Simulation summary

monoclinic HfO<sub>2</sub>, nearest-neighbor Sr<sub>Hf</sub>–Nb<sub>Hf</sub> pair, charge -2, spin 1/2, about C1 symmetry, nucleus: Hf with 7 O at 2.04 to 2.25 Å, 3.55 Å from the atom with the most spin by PBEsol on HSE06 geometries -> Voronoi atomic spin population ρ 0.003 electrons
β-SiC, nearest-neighbor B<sub>Si</sub>–B<sub>Si</sub> pair, 3C polytype, charge -1, spin 1/2, about Cs symmetry, nucleus: C with 1 B at 1.65 Å and 3 Si at 1.90 to 1.91 Å, 3.14 Å from the atom with the most spin, mean of 2 alike by r2SCAN on HSE06 geometries -> Voronoi atomic spin population ρ 0.029 electrons